Calculated properties

Formula, Case, Functional, Remark, "Zn 1s binding energy shift in the initial-state approximation, relative to the Zn mean in the pristine film [eV]", Initial-state Zn 1s core-level binding energy shift relative to the same atom in the defect-free structure [eV]
"amorphous mixed oxide of indium, gallium and zinc in the atomic proportions 2:1:3", "Zn atom (bonded to 4 O; 3.47 Å from the defect) at an O vacancy (charge +2; the missing O was bonded to 2 In and 2 Zn; nearest metals Zn at 2.1 Å, In at 2.3 Å, In at 2.3 Å, Zn at 2.4 Å and Zn at 3.5 Å)", DFT-r2SCAN, "not checked against measurements; a learned potential made the glass; without the cell's charged background, about 0.2 eV higher per unit of positive charge; with the core hole its sign may differ", -0.01, 0.07